Computed values

With mBEEF, we obtain for BiCa2ScO6 (space group R3, #146) an electron band mass of 0.89 m_0.
Calculations on Zn2HgCdTe4 (space group I-4, #82) with TASK yield an electron band mass of 0.11 m_0.
With rSCAN, we obtain for ZnAgCuSiS4 (space group I-4, #82) an electron band mass of 0.23 m_0.
Calculations on Bi2MgF12 (space group P-1, #2) with r²SCAN+rVV10 yield an electron band mass of 0.92 m_0.
With DFT-r2SCAN, we obtain for In4AlAs5 (space group I-4m2) an electron band mass of 0.04 m_0.
Calculations on CsAgSeF6 (space group P312) with TASK yield an electron band mass of 2.75 m_0.
Calculations on MgSbS2I (space group C2/m, #12) with AK13 yield an electron band mass of 0.62 m_0.
Calculations on Sn2MgCaO6 (space group R3, #146) with LDA (VWN) yield an electron band mass of 0.31 m_0.
With HISS, we obtain for Sn2ZnCdO6 (space group R3, #146) an electron band mass of 0.27 m_0.
Calculations on PdScP (space group F-43m, #216) with vdW-DF-cx yield an electron band mass of 0.82 m_0.
With r²SCAN+D3(BJ)-ATM+SOC, we obtain for SrScAlTeSe3 (space group Aem2) (remark: doubtful) an electron band mass of 0.87 m_0.
With DFT-r2SCAN, we obtain for ZnNa2SiSe2S2 (space group C2, #5) an electron band mass of 0.27 m_0.
With DFT-r2SCAN, we obtain for CsRbBi2F8 (space group C2) (remark: doubtful) an electron band mass of 1.27 m_0.
With DFT-HSE06, we obtain for KLaS2 (potassium lanthanum sulfide) (space group P63/mmc, #194) an electron band mass of 0.66 m_0.
Calculations on NbRb2SeBrCl4 (space group I4mm, #107) with DFT-PBEsol (remark: doubtful) yield an electron band mass of 1.79 m_0.
With N12, we obtain for PdSrF6 (space group R-3, #148) (remark: doubtful) an electron band mass of 3.25 m_0.
Calculations on TlRb2CO3F (space group P21/m, #11) with DFT (LDA) yield an electron band mass of 0.78 m_0.
Calculations on NaRb3I4 (space group Cmmm, #65) with TASK yield an electron band mass of 0.38 m_0.
Calculations on ZnCdMg4O6 (space group Pm, #6) with DFT-r2SCAN yield an electron band mass of 0.39 m_0.
Calculations on Ga2MgTe3Se (space group P1, #1) with DFT-r2SCAN (remark: doubtful) yield an electron band mass of 0.43 m_0.
With DFT-PBEsol, we obtain for ScPtP (space group F-43m) (remark: doubtful: the gap is so narrow that the bands may be inverted) an electron band mass of 0.06 m_0.
With LAK, we obtain for Mg4CsP2As (space group P4/mmm, #123) an electron band mass of 0.37 m_0.
Calculations on MgCu2SiSe2Te2 (space group Fmm2, #42) with DFT-PBEsol yield an electron band mass of 0.11 m_0.
Calculations on Cd2ZnBeS2Se2 (space group Pm, #6) with AM05+U yield an electron band mass of 0.16 m_0.